{"formula": "CaBi2SnO6", "sg": "R3", "case": "+0.5% uniaxial strain along [11-20]", "xc": "DFT-r2SCAN", "calculated band gap [eV]": 3.5}
{"formula": "AuNb", "sg": "Cmme, No. 67", "xc": "DFT-r2SCAN", "cell parameter a [Å]": 3.732, "cell parameter along the b axis [Å]": 4.273, "lattice parameter c [Å]": 8.859, "density [g/cm3]": 13.63, "mean distance to the closest neighbouring atom [Å]": 2.837}
{"formula": "LaPO3", "sg": "R3m", "xc": "DFT-PBEsol", "remark": "without LO-TO splitting", "highest Γ-point phonon frequency [cm⁻¹]": 886}
{"formula": "LaRh3Al2", "sg": "P6/mmm", "xc": "r2SCAN+SOC", "density of states within about 0.2 eV of the Fermi energy [states/eV per atom]": 0.513}
{"formula": "AlTi2SiGe", "sg": "Imm2, No. 44", "xc": "DFT-PBEsol", "bulk modulus B0 [GPa]": 134}
{"formula": "Sn2AuNi3", "sg": "P-3m1, No. 164", "xc": "DFT-PBEsol", "(ρλ)_ab [10⁻¹⁶ Ω m²]": 9.490, "ρλ along the c-axis [10⁻¹⁶ Ω m²]": 13.53, "Hill-averaged Poisson ratio": 0.385, "isotropic aggregate VP [km/s]": 4.266, "polycrystalline shear wave velocity [km/s]": 1.844, "ΘD (elastic) [K]": 253.8}
{"formula": "ZnAg2GeSe3S", "sg": "Cm, No. 8", "xc": "TASK", "harmonic mean of the directional hole effective masses [m₀]": 0.365}
{"formula": "Ba4SbP", "sg": "P4/mmm", "xc": "DFT-r2SCAN", "e-ph resistivity at 300 K (I ∥ ab) [μΩ-cm]": 76.97, "ρph(300 K) along c [μΩ-cm]": 66.96, "λe-ph": 0.284, "electron mean free path at 300 K [nm]": 5.901}
{"formula": "SrZn2GaGe", "sg": "Fmm2", "xc": "DFT-r2SCAN", "V/N [A^3/atom]": 20}
{"formula": "InNiRhHg", "sg": "F-43m, No. 216", "xc": "MACE-MPA-0 (machine-learned potential)", "V/N [A^3/atom]": 16}
{"formula": "Al2In2N3As", "sg": "Pmm2, No. 25", "case": "in the unit cell of Ga2Al2N3As", "xc": "DFT-r2SCAN", "lowest optical phonon frequency at Γ (imaginary shown as negative) [cm⁻¹]": 43.35}
{"formula": "HSbS2", "sg": "C2/m, No. 12", "xc": "PBEsol+D3(BJ)", "G_VRH [GPa]": 15.23, "polycrystalline Young's modulus (Hill) [GPa]": 39.06, "Hill-averaged Poisson ratio": 0.283}